{"formula": "HfZrAsP", "sg": "P-6m2", "xc": "DFT (PBEsol)", "remark": "without LO-TO splitting", "highest zone-center phonon [cm⁻¹]": 390}